Calculations on m-phase ZrO2 (P21/c), Ta dopant at 12.5% of cation sites, compensating cation vacancies at 3.12% of cation sites (stress-free, Zr27Ta4O64 SQS supercell, one configuration) with HSE06 on r2SCAN+rVV10 geometries (remark: not checked against measurements) yield a shift of the highest occupied level from its position in the polar Pca2_1 phase, using anion alignment of -0.12 eV and a CBO with respect to the polar Pca21 phase, aligned at the anions of -0.03 eV.

With HSE06 on r2SCAN+rVV10 geometries, we obtain for vacancy-compensated antipolar Pbca-ZrO2 (12.5 cation% La, 6.25 cation% Ge, 3.12% of O sites vacant) (stress-free, Zr26La4Ge2O62 SQS supercell, one configuration) (remark: not checked against measurements; the polar phase is strongly distorted; a more distorted form of the stress-free polar phase is lower; the antipolar phase is strongly distorted) a shift of the highest occupied level from its position in the polar Pca2_1 phase, using anion alignment of 0.02 eV and a CBO with respect to the polar Pca21 phase, aligned at the anions of 0.10 eV.

Calculations on O-deficient, Ga-doped monoclinic HfO2 (P21/c), 18.8% of cation sites holding Ga and 4.69% of O sites empty for charge neutrality (stress-free, Hf26Ga6O61 SQS supercell, one configuration) with HSE06 on r2SCAN+rVV10 geometries (remark: not checked against measurements) yield a shift of the highest occupied level from its position in the polar Pca2_1 phase, using anion alignment of 0.01 eV and a CBO with respect to the polar Pca21 phase, aligned at the anions of 0.16 eV.

Calculations on tetragonal P42/nmc HfO2 co-doped with Ta on 12.5% of cation sites and N on 6.25% of anion sites (stress-free, Hf28Ta4O60N4 SQS supercell, one configuration) with HSE06 on r2SCAN+rVV10 geometries (remark: not checked against measurements; the tetragonal cell is distorted, and is tetragonal only on average) yield a shift of the highest occupied level from its position in the polar Pca2_1 phase, using anion alignment of -0.30 eV and a CBO with respect to the polar Pca21 phase, aligned at the anions of -0.12 eV.

Calculations on tetragonal P42/nmc ZrO2 co-doped with Gd on 3.12% of cation sites and F on 1.56% of anion sites (stress-free, Zr31GdO63F SQS supercell, one configuration) with HSE06 on r2SCAN+rVV10 geometries (remark: not checked against measurements; 4f levels left out) yield a shift of the highest occupied level from its position in the polar Pca2_1 phase, using anion alignment of -0.16 eV and a CBO with respect to the polar Pca21 phase, aligned at the anions of -0.01 eV.

Calculations on antipolar o-HfO2 (Pbca) doped with 3.12 cat.% Ta and with N on 1.56% of the anion sites (stress-free, Hf31TaO63N SQS supercell, one configuration) with HSE06 on r2SCAN+rVV10 geometries (remark: not checked against measurements) yield a shift of the highest occupied level from its position in the polar Pca2_1 phase, using anion alignment of -0.21 eV and a CBO with respect to the polar Pca21 phase, aligned at the anions of -0.06 eV.

Calculations on La,Si-codoped t-Hf0.5Zr0.5O2 (P42/nmc) with 12.5% La and 6.25% Si on the cation sublattice and 3.12% of O sites vacant for charge compensation (stress-free, Hf13Zr13La4Si2O62 SQS supercell, one configuration) with HSE06 on r2SCAN+rVV10 geometries (remark: not checked against measurements; the tetragonal cell is distorted, and is tetragonal only on average) yield a shift of the highest occupied level from its position in the polar Pca2_1 phase, using anion alignment of -0.09 eV and a CBO with respect to the polar Pca21 phase, aligned at the anions of 0.07 eV.

With HSE06 on r2SCAN+rVV10 geometries, we obtain for tetragonal (P42/nmc) Hf0.5Zr0.5O2 with Ba on 9.38% of the cation sites and compensating vacancies on 4.69% of the O sites (stress-free, one quasi-random Zr15Hf14Ba3O61 cell) (remark: not checked against measurements; a more distorted form of the stress-free polar phase is lower; the tetragonal cell is distorted, and is tetragonal only on average) a shift of the highest occupied level from its position in the polar Pca2_1 phase, using anion alignment of -0.14 eV and a CBO with respect to the polar Pca21 phase, aligned at the anions of 0.23 eV.

With HSE06 on r2SCAN+rVV10 geometries, we obtain for Gd,Sc-codoped t-HfO2 (P42/nmc) with 3.12% Gd and 3.12% Sc on the cation sublattice and 1.56% of O sites vacant for charge compensation (stress-free, Hf30GdScO63 SQS supercell, one configuration) (remark: not checked against measurements; the tetragonal cell is distorted, and is tetragonal only on average; 4f levels left out) a shift of the highest occupied level from its position in the polar Pca2_1 phase, using anion alignment of 0.00 eV and a CBO with respect to the polar Pca21 phase, aligned at the anions of 0.83 eV.

Calculations on antipolar orthorhombic (Pbca) ZrO2 with Dy on 18.8% of the cation sites and compensating vacancies on 4.69% of the O sites (stress-free, one quasi-random Zr26Dy6O61 cell) with HSE06 on r2SCAN+rVV10 geometries (remark: not checked against measurements; the polar phase is strongly distorted; a more distorted form of the stress-free polar phase is lower; the antipolar phase is strongly distorted; a more distorted form of the stress-free antipolar phase is lower; 4f levels left out) yield a shift of the highest occupied level from its position in the polar Pca2_1 phase, using anion alignment of -0.01 eV and a CBO with respect to the polar Pca21 phase, aligned at the anions of -0.04 eV.

Calculations on vacancy-compensated antipolar Pbca-HfO2 (12.5 cation% Al, 6.25 cation% Ti, 3.12% of O sites vacant) (stress-free, Hf26Al4Ti2O62 SQS supercell, one configuration) with HSE06 on r2SCAN+rVV10 geometries (remark: not checked against measurements; the polar phase is strongly distorted) yield a shift of the highest occupied level from its position in the polar Pca2_1 phase, using anion alignment of -0.02 eV and a CBO with respect to the polar Pca21 phase, aligned at the anions of -0.11 eV.

With HSE06 on r2SCAN+rVV10 geometries, we obtain for tetragonal (P42/nmc) ZrO2 co-doped with 3.12 at.% Sc and 3.12 at.% Nb (cation basis) (stress-free, Zr30ScNbO64 SQS supercell, one configuration) (remark: not checked against measurements) a shift of the highest occupied level from its position in the polar Pca2_1 phase, using anion alignment of -0.19 eV and a CBO with respect to the polar Pca21 phase, aligned at the anions of 0.11 eV.

Calculations on tetragonal P42/nmc HfO2 with In substituting 12.5% of the cation sites and charge-compensating vacancies on 3.12% of the O sites (stress-free, Hf28In4O62 SQS supercell, one configuration) with HSE06 on r2SCAN+rVV10 geometries (remark: not checked against measurements; the tetragonal cell is distorted, and is tetragonal only on average) yield a shift of the highest occupied level from its position in the polar Pca2_1 phase, using anion alignment of 0.05 eV and a CBO with respect to the polar Pca21 phase, aligned at the anions of 0.26 eV.

With HSE06 on r2SCAN+rVV10 geometries, we obtain for La-Ta co-doped Pbcn HfO2 (12.5 cat.% La, 12.5 cat.% Ta) (stress-free, Hf24La4Ta4O64 SQS supercell, one configuration) (remark: not checked against measurements; the polar phase is strongly distorted) a shift of the highest occupied level from its position in the polar Pca2_1 phase, using anion alignment of -0.17 eV and a CBO with respect to the polar Pca21 phase, aligned at the anions of 0.01 eV.

Calculations on Si-substituted Pbcn HfO2 (3.12% of cation sites) containing uncompensated O-site vacancies on 3.12% of O sites (stress-free, Hf31SiO62 SQS supercell, one configuration) with HSE06 on r2SCAN+rVV10 geometries (remark: not checked against measurements) yield a shift of the highest occupied level from its position in the polar Pca2_1 phase, using anion alignment of -0.24 eV and a CBO with respect to the polar Pca21 phase, aligned at the anions of -0.34 eV.

With HSE06 on r2SCAN+rVV10 geometries, we obtain for Gd,Ga-codoped t-ZrO2 (P42/nmc) with 6.25% Gd and 6.25% Ga on the cation sublattice and 3.12% of O sites vacant for charge compensation (stress-free, Zr28Gd2Ga2O62 SQS supercell, one configuration) (remark: not checked against measurements; 4f levels left out) a shift of the highest occupied level from its position in the polar Pca2_1 phase, using anion alignment of -0.10 eV and a CBO with respect to the polar Pca21 phase, aligned at the anions of 0.30 eV.